FeCu4Al5 (C2/m) by PBEsol → smallest interatomic separation 2.401 Å
monoclinic calcium metavanadate (CaV2O6) (C2/m, no. 12) by PBE → smallest interatomic separation 1.636 Å
monoclinic Hf2ZrWC4 (C2/m, no. 12) by PBEsol → smallest interatomic separation 2.210 Å
monoclinic FeCo2Pt3 (C2/m, no. 12) by PBE → smallest interatomic separation 2.657 Å
monoclinic Sc3AlN4 (C2/m, no. 12) by PBEsol → smallest interatomic separation 2.120 Å
MgCo3O4 (C2/m) by PBEsol (remark: not the ground state) → smallest interatomic separation 2.006 Å
GaAlSb2 (Cm) by PBE → smallest interatomic separation 2.691 Å
monoclinic Ni3Al4 (C2/m, no. 12) by PBEsol → smallest interatomic separation 2.412 Å
Sn5Sb (Cm) by PBE → smallest interatomic separation 3.062 Å
rhombohedral Li4CdP2 (R-3m, no. 166), (11-20) surface, 8.7 Å thick layer by PBE (remark: doubtful) → smallest interatomic separation 2.355 Å
monoclinic NiCu5 (C2/m, no. 12) by PBEsol → smallest interatomic separation 2.493 Å
Ga4PAs2Sb (Cm) by PBE → smallest interatomic separation 2.379 Å